At the r2SCAN+rVV10 level, AgCa2SbSe4 (P2/m, No. 10) shows a field gradient Vzz (Ag) of 2.24 ×10²¹ V/m², a field gradient's asymmetry (Ag) of 0.01, a field gradient Vzz (Sb) of -8.26 ×10²¹ V/m², a field gradient's asymmetry (Sb) of 0.19, a quadrupole coupling size (Sb) of 108 MHz and a highest NQR line (Sb) of 32.3 MHz. According to r2SCAN+rVV10, BrCdClO2Sn2 (Cm, No. 8) has a field gradient Vzz (Cd) of -7.31 ×10²¹ V/m², a field gradient's asymmetry (Cd) of 0.33, a field gradient Vzz (Br) of 7.56 ×10²¹ V/m², a field gradient's asymmetry (Br) of 0.11, a quadrupole coupling size (Br) of 56.4 MHz and a highest NQR line (Br) of 28.3 MHz. According to r²SCAN, CCdN2 (R-3m, No. 166) has a field gradient Vzz (Cd) of 4.16 ×10²¹ V/m², a field gradient's asymmetry (Cd) of 0.00, a field gradient Vzz (C) of -4.15 ×10²¹ V/m², a field gradient's asymmetry (C) of 0.00, a field gradient Vzz (N) of 1.31 ×10²¹ V/m² and a field gradient's asymmetry (N) of 0.00. According to r2SCAN+rVV10, AgRbS2SeZr (P2_1/m, No. 11) has a field gradient Vzz (Rb) of 2.86 ×10²¹ V/m², a field gradient's asymmetry (Rb) of 0.86, a quadrupole coupling size (Rb) of 9.24 MHz, a highest NQR line (Rb) of 5.16 MHz, a field gradient Vzz (Ag) of -0.99 ×10²¹ V/m² and a field gradient's asymmetry (Ag) of 0.48. According to r²SCAN, AuF6K (R-3m, No. 166) has a field gradient Vzz (K) of 0.31 ×10²¹ V/m², a field gradient's asymmetry (K) of 0.00, a quadrupole coupling size (K) of 0.457 MHz, a highest NQR line (K) of 0.229 MHz, a field gradient Vzz (F) of 29.0 ×10²¹ V/m² and a field gradient's asymmetry (F) of 0.07. According to r2SCAN+rVV10, Br5PRb2 (I4mm, No. 107) has a field gradient Vzz (Rb) of -0.90 ×10²¹ V/m², a field gradient's asymmetry (Rb) of 0.82, a quadrupole coupling size (Rb) of 2.90 MHz, a highest NQR line (Rb) of 1.61 MHz, a field gradient Vzz (P) of -4.12 ×10²¹ V/m² and a field gradient's asymmetry (P) of 0.00. At the r²SCAN level, CoGeNiTi (I-4m2, No. 119) shows a field gradient Vzz (Ti) of 0.92 ×10²¹ V/m², a field gradient's asymmetry (Ti) of 0.00, a quadrupole coupling size (Ti) of 5.47 MHz, a highest NQR line (Ti) of 1.17 MHz, a field gradient Vzz (Co) of -1.79 ×10²¹ V/m² and a field gradient's asymmetry (Co) of 0.00. At the r²SCAN level, FeGe2Sc2 (C2/m, No. 12) shows a field gradient Vzz (Fe) of 3.09 ×10²¹ V/m² and a field gradient's asymmetry (Fe) of 0.67. At the r2SCAN+rVV10 level, Ba3SrNi2 (C2/m) shows a field gradient Vzz (Sr) of 4.58 ×10²¹ V/m², a field gradient's asymmetry (Sr) of 0.69, a quadrupole coupling size (Sr) of 33.8 MHz and a highest NQR line (Sr) of 5.40 MHz. According to r2SCAN+rVV10, C4H14F2N2O10P2U2 (P-1) has a field gradient Vzz (N) of -2.16 ×10²¹ V/m², a field gradient's asymmetry (N) of 0.73, a quadrupole coupling size (N) of 1.07 MHz, a highest NQR line (N) of 0.997 MHz, a field gradient Vzz (U) of 101 ×10²¹ V/m² and a field gradient's asymmetry (U) of 0.08. At the r²SCAN level, NaMg2(SeO3)2(OH) (Pnma) shows a field gradient Vzz (Na) of 0.42 ×10²¹ V/m², a field gradient's asymmetry (Na) of 0.65, a quadrupole coupling size (Na) of 1.05 MHz, a highest NQR line (Na) of 0.559 MHz, a field gradient Vzz (H) of 4.45 ×10²¹ V/m² and a field gradient's asymmetry (H) of 0.02. At the r²SCAN level, C2PSSc4 (P-6m2, No. 187) shows a field gradient Vzz (C) of 0.03 ×10²¹ V/m², a field gradient Vzz (P) of -8.86 ×10²¹ V/m², a field gradient's asymmetry (P) of 0.00, a field gradient Vzz (S) of 2.10 ×10²¹ V/m², a field gradient's asymmetry (S) of 0.00 and a quadrupole coupling size (S) of 3.52 MHz. At the r2SCAN+rVV10 level, Sn2OF2 (C2/m) shows a field gradient Vzz (O) of -7.99 ×10²¹ V/m², a field gradient's asymmetry (O) of 0.04, a quadrupole coupling size (O) of 4.94 MHz, a highest NQR line (O) of 1.48 MHz, a field gradient Vzz (F) of 7.31 ×10²¹ V/m² and a field gradient's asymmetry (F) of 0.38. At the r2SCAN+rVV10 level, CdCl6RbY (P-31c, No. 163) shows a field gradient Vzz (Cd) of -0.24 ×10²¹ V/m², a field gradient's asymmetry (Cd) of 0.00, a field gradient Vzz (Cl) of -5.09 ×10²¹ V/m², a field gradient's asymmetry (Cl) of 0.79, a quadrupole coupling size (Cl) of 10.1 MHz and a highest NQR line (Cl) of 5.53 MHz. At the r²SCAN level, Ac2MgO6Sn (P2_1/c, No. 14) shows a field gradient Vzz (Mg) of -0.157 ×10²¹ V/m², a field gradient's asymmetry (Mg) of 0.35, a quadrupole coupling size (Mg) of 0.757 MHz, a highest NQR line (Mg) of 0.222 MHz, a field gradient Vzz (Ac) of -22.7 ×10²¹ V/m² and a field gradient's asymmetry (Ac) of 0.15. At the r²SCAN level, NaTb(SO4)2·H2O (P3_121, No. 152) shows a field gradient Vzz (Na) of -1.01 ×10²¹ V/m², a field gradient's asymmetry (Na) of 0.67, a quadrupole coupling size (Na) of 2.55 MHz, a highest NQR line (Na) of 1.37 MHz, a field gradient Vzz (H) of 4.18 ×10²¹ V/m² and a field gradient's asymmetry (H) of 0.12. At the r2SCAN+rVV10 level, Sb3SnZn2 (Cc, No. 9) shows a field gradient Vzz (Sn) of -3.02 ×10²¹ V/m² and a field gradient's asymmetry (Sn) of 0.95. At the r²SCAN level, CuHfSi (P4/nmm, No. 129) shows a field gradient Vzz (Cu) of -0.63 ×10²¹ V/m², a field gradient's asymmetry (Cu) of 0.00, a quadrupole coupling size (Cu) of 3.36 MHz, a highest NQR line (Cu) of 1.68 MHz, a field gradient Vzz (Si) of 1.14 ×10²¹ V/m² and a field gradient's asymmetry (Si) of 0.00. At the r²SCAN level, Cr2Ga3Mn4N3 (C2/c, No. 15) shows a field gradient Vzz (Cr) of 0.78 ×10²¹ V/m², a field gradient's asymmetry (Cr) of 0.28, a quadrupole coupling size (Cr) of 2.81 MHz and a highest NQR line (Cr) of 1.42 MHz. According to r²SCAN, PdRhSn (P6_3/mmc, No. 194) has a field gradient Vzz (Rh) of 4.59 ×10²¹ V/m², a field gradient's asymmetry (Rh) of 0.00, a field gradient Vzz (Pd) of -4.38 ×10²¹ V/m², a field gradient's asymmetry (Pd) of 0.00, a quadrupole coupling size (Pd) of 69.9 MHz and a highest NQR line (Pd) of 21.0 MHz. According to r2SCAN+rVV10, CsSe3SnTl (C2/m, No. 12) has a field gradient Vzz (Cs) of 5.60 ×10²¹ V/m², a field gradient's asymmetry (Cs) of 0.30, a quadrupole coupling size (Cs) of 0.465 MHz, a highest NQR line (Cs) of 0.099 MHz, a field gradient Vzz (Tl) of 11.8 ×10²¹ V/m² and a field gradient's asymmetry (Tl) of 0.81. According to r²SCAN, Cu2GeSeS2 (Imm2) has a field gradient Vzz (Cu) of 3.22 ×10²¹ V/m², a field gradient's asymmetry (Cu) of 0.16, a quadrupole coupling size (Cu) of 17.1 MHz, a highest NQR line (Cu) of 8.60 MHz, a field gradient Vzz (Ge) of -6.84 ×10²¹ V/m² and a field gradient's asymmetry (Ge) of 0.55. According to r2SCAN+U, C2MnO6Rb (P-1, No. 2) has a field gradient Vzz (Rb) of -8.28 ×10²¹ V/m², a field gradient's asymmetry (Rb) of 0.19, a quadrupole coupling size (Rb) of 26.7 MHz, a highest NQR line (Rb) of 13.4 MHz, a field gradient Vzz (Mn) of -3.37 ×10²¹ V/m² and a field gradient's asymmetry (Mn) of 0.15. At the r2SCAN+rVV10 level, Cl4KTlZn (P2_1/m, No. 11) shows a field gradient Vzz (K) of -1.54 ×10²¹ V/m², a field gradient's asymmetry (K) of 0.30, a quadrupole coupling size (K) of 2.25 MHz, a highest NQR line (K) of 1.14 MHz, a field gradient Vzz (Tl) of -3.67 ×10²¹ V/m² and a field gradient's asymmetry (Tl) of 0.09. At the r²SCAN level, Ba4O36Si12Sn3Ti (P312, No. 149) shows a field gradient Vzz (Ti) of -0.022 ×10²¹ V/m², a field gradient's asymmetry (Ti) of 0.00, a quadrupole coupling size (Ti) of 0.131 MHz and a highest NQR line (Ti) of 0.028 MHz. According to r²SCAN, Ca2Cu3Ge5 (Ibam) has a field gradient Vzz (Ca) of 1.08 ×10²¹ V/m², a field gradient's asymmetry (Ca) of 0.60, a quadrupole coupling size (Ca) of 1.07 MHz and a highest NQR line (Ca) of 0.220 MHz. At the r²SCAN level, Ba2GeIn3Pt4 (P-4m2, No. 115) shows a field gradient Vzz (Ba) of 2.03 ×10²¹ V/m², a field gradient's asymmetry (Ba) of 0.92, a quadrupole coupling size (Ba) of 11.6 MHz, a highest NQR line (Ba) of 6.57 MHz, a field gradient Vzz (Ge) of -3.01 ×10²¹ V/m² and a field gradient's asymmetry (Ge) of 0.00. According to r²SCAN, Al3CoMg (Pnma, No. 62) has a field gradient Vzz (Mg) of 1.07 ×10²¹ V/m², a field gradient's asymmetry (Mg) of 0.08, a quadrupole coupling size (Mg) of 5.14 MHz, a highest NQR line (Mg) of 1.54 MHz, a field gradient Vzz (Co) of -1.73 ×10²¹ V/m² and a field gradient's asymmetry (Co) of 0.93. According to r²SCAN, AgAu2Zn (Imm2) has a field gradient Vzz (Ag) of 2.55 ×10²¹ V/m², a field gradient's asymmetry (Ag) of 0.82, a field gradient Vzz (Zn) of -1.09 ×10²¹ V/m², a field gradient's asymmetry (Zn) of 0.62, a quadrupole coupling size (Zn) of 3.23 MHz and a highest NQR line (Zn) of 0.910 MHz. At the r2SCAN+rVV10 level, Y6As2Te3S (C2/m) shows a field gradient Vzz (As) of 0.78 ×10²¹ V/m², a field gradient's asymmetry (As) of 0.99, a quadrupole coupling size (As) of 5.84 MHz, a highest NQR line (As) of 3.36 MHz, a field gradient Vzz (S) of 0.74 ×10²¹ V/m² and a field gradient's asymmetry (S) of 0.75. According to r2SCAN+rVV10, CsSm2CuSe4 (Cmcm) has a field gradient Vzz (Cs) of -4.08 ×10²¹ V/m², a field gradient's asymmetry (Cs) of 0.44, a quadrupole coupling size (Cs) of 0.339 MHz, a highest NQR line (Cs) of 0.071 MHz, a field gradient Vzz (Cu) of -2.66 ×10²¹ V/m² and a field gradient's asymmetry (Cu) of 0.67. According to r²SCAN, Ir3InB2 (Pmma) has a field gradient Vzz (In) of -7.55 ×10²¹ V/m², a field gradient's asymmetry (In) of 0.14, a quadrupole coupling size (In) of 141 MHz and a highest NQR line (In) of 23.5 MHz.